Q: What does r²SCAN+rVV10//rev-vdW-DF2 give for the reaction H2* → 2 H* on Mo(110) precovered with 8.0 O per nm² (1.12 nm² cell) (remark: the same calculation in rev-vdW-DF2 missed its lab check on clean surfaces' barriers; getting through the layer probably has a higher barrier; the top lies below the separated reactants or products)?
A: The reaction barrier measured from the adsorbed reactant is -0.17 eV, the E_a of the reverse step, with the products adsorbed apart as the reference is 0.83 eV and the E_TS relative to the gas-phase reactant is -0.25 eV.

Task: estimate the r²SCAN on r²SCAN+rVV10 geometries result for a surface O atom (bonded to 2 Si; 2.8 Å below the surface's top heavy atom; one of 8 alike) of (101) face of alpha-cristobalite (SiO2) bearing 4.9 silicon-bonded CH3 groups per square nanometer.
Answer: O Bader charge (ground state) -1.62 e and final-state Bader charge of O, including the core-hole charge -0.91 e